Calculated properties

Pd4Te3S5 (R3) was studied in r²SCAN (remark: doubtful: it includes the strain energy of another functional's geometry), where its formation energy equals -0.26 eV/atom.

Within rev-vdW-DF2, W2Mo2S5Se3 (Cm) is found to have a volume of 18.9 Å³/atom.

Within GGA-PBEsol, VWCo2Si2 (Pmc21) is found to have a bulk modulus of 257 GPa.

Within r²SCAN+rVV10, a 2D sheet of GaTe (R3m) (3 ML) (remark: doubtful) is found to have an electron affinity of 4.12 eV.

Within rSCAN, wurtzite BP(10-10) surface (11.0 Å thick) is found to have an ionization potential of 5.21 eV.

ScAlN2(11-20) surface (P3m1) (8.3 Å thick) was studied in HSE, where its electron affinity equals 1.83 eV.

Within PBE+D3(BJ), AlGa3Te2Se2 (Cm) is found to have a density of 4.963 g/cm³, a mean distance to the nearest neighbour of 2.511 Å, a lattice constant a of 13.61 Å, a lattice constant b of 7.861 Å, a lattice constant c of 9.302 Å and a β of the conventional cell of 119.2 °.

As substituting for S (site 4 of 9) in Hf3Zr2S9Se (Cm) (1 in 18) was studied in MACE-MPA-0+D3(BJ) (machine-learned potential), where its substitution energy equals 2.41 eV.

A 2D sheet of MnCrAl2O4Cl4 (Fmm2) (1 layer thick) was studied in rVV10 (remark: doubtful), where its electron affinity equals 5.87 eV.

Within MACE-MPA-0 (machine-learned potential), cadmium-site indium in CdZnS2 (P-4m2) (1-in-8 doping, with -1.5% equibiaxial strain parallel to (001)) is found to have a substitution energy of 0.49 eV.

Within GGA-PBEsol, Ta2NbSi6(001) surface (C222) (19.7 Å thick) is found to have a work function of 4.24 eV.

HfMoN2(11-20) surface (P-6m2) (4.4 Å thick) was studied in GGA-PBE (remark: doubtful: it includes the strain energy of another functional's geometry), where its surface energy equals 2.33 J/m2.